Calculated properties

Formula & Theory & Remark & Harmonic Gibbs free energy of adsorption at 10 Pa and 200 °C [eV] & Harmonic Gibbs free energy of adsorption at 10 Pa and 300 °C [eV] & Harmonic Gibbs free energy of adsorption at 10 Pa and 400 °C [eV] \\
\hline
adsorbed SiH₂I₂ on Si-terminated Mo₅Si₃(110) & rev-vdW-DF2 & this method missed its lab check on binding energies; some starts fell apart, so it may be short-lived & -0.70 & -0.43 & -0.16 \\
adsorbed AlH₂Cl on Al-terminated NiAl(100) & rev-vdW-DF2 & this method missed its lab check on binding energies & -1.39 & -1.14 & -0.89 \\
MoH2Cp2 adsorbed on Mo(110) & RPBE//rev-vdW-DF2 & the same calculation in rev-vdW-DF2 missed its lab check on binding energies; an adsorbate's ring lies on the surface, and has nearly left its metal; some starts fell apart, so it may be short-lived & -1.13 & -0.85 & -0.58 \\
AlClI₂ adsorbed on Al-terminated D023-ZrAl₃(110) & r2SCAN+rVV10//rev-vdW-DF2 & the same calculation in rev-vdW-DF2 missed its lab check on binding energies; some starts fell apart, so it may be short-lived & -1.25 & -0.98 & -0.71 \\
Ni(EtCp)2 adsorbed on Ni/Si-terminated NiSi(010) (axes b < a < c) & r2SCAN+rVV10//rev-vdW-DF2 & the same calculation in rev-vdW-DF2 missed its lab check on binding energies & -0.73 & -0.39 & -0.05 \\
POF₃/Rh(100) & optB88-vdW//rev-vdW-DF2 & the same calculation in rev-vdW-DF2 missed its lab check on binding energies & 0.40 & 0.65 & 0.90 \\
AlCpCl2 adsorbed on Al/Cu-terminated η2-CuAl(001) (axes b < c < a) & rev-vdW-DF2 & this method missed its lab check on binding energies & -0.93 & -0.66 & -0.39 \\
Ru(EtCp)2 adsorbed on Al/Ru-terminated RuAl(110) & rev-vdW-DF2 & this method missed its lab check on binding energies & 0.03 & 0.32 & 0.61 \\
SiF₂I₂* on Co/Si-terminated CoSi₂(110) & r2SCAN+rVV10//rev-vdW-DF2 & the same calculation in rev-vdW-DF2 missed its lab check on binding energies & 0.42 & 0.68 & 0.94 \\
SiBr₃N(CH₃)₂ adsorbed on the Si-terminated HfSi(210) surface (b < c < a) & rev-vdW-DF2 & this method missed its lab check on binding energies & 0.28 & 0.55 & 0.83 \\
PH₃ on the θ-CuAl₂(101) surface terminated by Al and Cu & r2SCAN+rVV10//rev-vdW-DF2 & the same calculation in rev-vdW-DF2 missed its lab check on binding energies & 0.36 & 0.59 & 0.81 \\
CH₃I on the Si/Ti-terminated C54 TiSi₂(131) surface (a < b < c setting) & r2SCAN+rVV10//rev-vdW-DF2 & the same calculation in rev-vdW-DF2 missed its lab check on binding energies & -0.01 & 0.21 & 0.43 \\